Calculated properties

## triclinic Al₃Ag₇ (space group P-1), Zn(Al) (next to 12 Ag), 1 in 9
DFT-r2SCAN results
remark: doubtful
substitution energy E_sub: 0.05 eV

## cubic cadmium(II) selenide (space group F-43m), Au(Cd), 1 in 16
MACE-MPA-0 (machine-learned potential) results
substitution energy E_sub: 1.46 eV